Calculated properties

Within r2SCAN+U, monoclinic GdCu2O4 (space group C2/c, #15) is found to have a largest local moment of 6.89 μ_B, a μ_0M_s of 0.00 T and a ferromagnetic stabilization energy relative to the lowest competing magnetic order of -1 meV per magnetic atom.